First-principles data

crystal & theory & remark & minimum adatom–Cu distance in the ground-state adsorption geometry [Å] & vertical adatom height in the most favourable adsorption site, referenced to the clean surface's outermost atom [Å] & Bader charge in the most favourable adsorption site [e] & Hirshfeld spin moment (absolute value) of the adsorbed atom at its global-minimum adsorption site [Bohr magnetons] \\
\hline
single Co adatom on the Cu_0.75Ta_0.25 top layer of Cu(100) & r2SCAN+rVV10 & the adatom is metastable, as it's lower once it enters or rearranges the surface; the adatom is partly embedded, or the surface buckles under it; the added element's arrangement is assumed & 2.35 & 1.20 & -0.10 & 1.80 \\